Simulation summary

PET-OMat-S (machine-learned potential) gives EuGa2S2Se2 (Pm) (+1.5% biaxial strain in the (001) plane) a strain energy Es of 2.029 meV atom⁻¹ and a mean in-plane stress σ∥ (positive = tensile) of 0.825 GPa.